Calculated properties

* Si4GeCSn2 (Pm): r2SCAN energy of formation 0.36 eV per atom
* Cd₂RbCsSbAs (No. 44): MACE-MPA-0 (machine-learned potential) energy of formation -0.40 eV per atom
* Mo₂W₃Ge₂Si₈ (No. 12): HSE06 (remark: doubtful: it includes the strain energy of another functional's geometry) energy of formation -0.34 eV per atom
* TlGaO₂ (thallium gallium oxide) (No. 46): PBEsol energy of formation -1.43 eV per atom